Within r2SCAN, TiN is found to have a DOS within ~0.2 eV of EF of 0.414 states/eV per atom, an average electron speed at the Fermi level of 7.202 10⁵ m/s, a Voigt–Reuss–Hill shear modulus of 204.3 GPa, a Young's modulus E in the Hill approximation of 499.6 GPa, a C11 of 626.9 GPa and a C12 of 137.0 GPa. Experiment gives it a shear modulus of 176.2 GPa, a Young's modulus of 440 GPa, a C11 of 625 GPa (cubic) and a C12 of 165 GPa (cubic).
Within AM05, TaMoC2 (space group P4/mmm) (-1% uniaxial strain along [110]) is found to have a DOS within ~0.2 eV of EF of 0.443 states/eV per atom, an E_strain of 2.386 meV per atom and a uniaxial stress (tension positive) of -7.521 GPa.
Within WC, L12 Fe3Ga (space group Pm-3m) is found to have a DOS within ~0.2 eV of EF of 0.543 states/eV per atom, an average electron speed at the Fermi level of 2.626 10⁵ m/s, a spin polarisation of the electronic states near the Fermi level of -1.38 % and a maximum local spin moment of 2.323 μB. In the lab, Fe3Ga (Fm-3m) shows an ordered moment of 1.5 μB (for Fe, 298 K, site A).
Pb5GeSi2 (space group Cm) (on the lattice of Sn5GeSi2) was studied in PBEsol, where its DOS within ~0.2 eV of EF equals 0.135 states/eV per atom.
Within PBE, Ni3Pt3RuMn (space group P4mm) (+2% biaxial strain in the (001) plane) is found to have a DOS within ~0.2 eV of EF of 1.231 states/eV per atom, a spin polarisation of the electronic states near the Fermi level of -11.86 %, a maximum local spin moment of 3.629 μB, an E_strain of 7.862 meV per atom and a mean in-plane stress (negative in compression) of 4.482 GPa.
Within revPBE, ordered NiGe0.5Si0.5 (space group Pmc2_1) is found to have a DOS within ~0.2 eV of EF of 0.282 states/eV per atom.
Within PBE, NbTaNa2S6 (space group P4/m) (at 6 GPa) is found to have a DOS within ~0.2 eV of EF of 0.183 states/eV per atom.
Within r2SCAN, MnTe (space group Fm-3m) is found to have a DOS within ~0.2 eV of EF of 0.186 states/eV per atom, an average electron speed at the Fermi level of 4.588 10⁵ m/s, a spin polarisation of the electronic states near the Fermi level of 59.51 % and a maximum local spin moment of 4.601 μB. Measurements on MnTe (NiAs type, P63/mmc) find an ordered moment of 5 μB (for Mn).
Within PBE, Ti3HfSi3Ge (space group Pm) (+2% uniaxial strain along [001]) is found to have a DOS within ~0.2 eV of EF of 0.331 states/eV per atom, an E_strain of 2.945 meV per atom and a uniaxial stress (tension positive) of 2.955 GPa.
Within PW91, NiCu2Zn (space group P4/mmm) is found to have a DOS within ~0.2 eV of EF of 0.289 states/eV per atom and an average electron speed at the Fermi level of 6.246 10⁵ m/s.
AlB2-type NbB2 (space group P6/mmm) was studied in PBE+SOC, where its DOS within ~0.2 eV of EF equals 0.345 states/eV per atom and its average electron speed at the Fermi level equals 8.103 10⁵ m/s.
Within LDA, Cu3Mg3Sb4 (space group P-43m) is found to have a DOS within ~0.2 eV of EF of 0.420 states/eV per atom.
Within PBEsol, Cu2NF (space group P-4m2) is found to have a DOS within ~0.2 eV of EF of 0.321 states/eV per atom and an average electron speed at the Fermi level of 3.550 10⁵ m/s.
Within PBE+D3(BJ), H2TaBiS6 (space group R3) (on the lattice of H2TaNbS6) is found to have a DOS within ~0.2 eV of EF of 0.459 states/eV per atom.
SnZnCu2O4 (space group P-3m1) was studied in PBE, where its DOS within ~0.2 eV of EF equals 0.621 states/eV per atom and its maximum local spin moment equals 0.000 μB.
Sn2SbNbO6 (space group Pmm2) (on the lattice of Pb2SbNbO6) was studied in optB86b-vdW, where its DOS within ~0.2 eV of EF equals 0.228 states/eV per atom.
Within r2SCAN, Ca3In (space group Fm-3m) (+2% biaxial strain in the (001) plane, other dimensions held) is found to have a DOS within ~0.2 eV of EF of 0.671 states/eV per atom, an average electron speed at the Fermi level of 4.317 10⁵ m/s, an E_strain of 4.108 meV per atom and a mean in-plane stress (negative in compression) of 1.048 GPa.
Al was studied in r2SCAN, where its DOS within ~0.2 eV of EF equals 0.349 states/eV per atom, its average electron speed at the Fermi level equals 15.44 10⁵ m/s, its Voigt–Reuss–Hill shear modulus equals 44.74 GPa, its Young's modulus E in the Hill approximation equals 115.6 GPa, its C11 equals 144.5 GPa and its C12 equals 66.98 GPa. In the lab, it shows a shear modulus of 27 GPa (291 K), a Young's modulus of 70.6 GPa (99.5% purity), a C11 of 108 GPa (fcc, single crystal, 298 K) and a C12 of 61.3 GPa (fcc).
Al2In2Eu (space group Imm2) was studied in PBEsol (remark: doubtful), where its DOS within ~0.2 eV of EF equals 0.393 states/eV per atom and its spin polarisation of the electronic states near the Fermi level equals 29.15 %.
SnAgCu2 (space group Fm-3m) (+0.75% biaxial strain in the (001) plane) was studied in r2SCAN, where its DOS within ~0.2 eV of EF equals 0.208 states/eV per atom, its average electron speed at the Fermi level equals 12.93 10⁵ m/s, its E_strain equals 0.401 meV per atom and its mean in-plane stress (negative in compression) equals 0.484 GPa.
Within PBEsol, CsCl-type ZnEr (+1% uniaxial strain along [110]) is found to have a DOS within ~0.2 eV of EF of 2.369 states/eV per atom, an average electron speed at the Fermi level of 1.234 10⁵ m/s, a spin polarisation of the electronic states near the Fermi level of -74.91 %, a maximum local spin moment of 2.435 μB, an E_strain of 0.585 meV per atom and a uniaxial stress (tension positive) of 0.943 GPa.
Within r2SCAN, CuTa (space group R-3m) is found to have a DOS within ~0.2 eV of EF of 0.711 states/eV per atom and an average electron speed at the Fermi level of 5.614 10⁵ m/s.
Cu4KAs2 (space group R-3m) was studied in r2SCAN, where its DOS within ~0.2 eV of EF equals 0.276 states/eV per atom.
Within PBEsol, Fe2SbTe (space group P-6m2) (-0.8% uniaxial strain along [0001]) is found to have a DOS within ~0.2 eV of EF of 0.767 states/eV per atom, an average electron speed at the Fermi level of 3.500 10⁵ m/s, a spin polarisation of the electronic states near the Fermi level of -17.88 %, a maximum local spin moment of 1.247 μB, an E_strain of 0.634 meV per atom and a uniaxial stress (tension positive) of -1.626 GPa.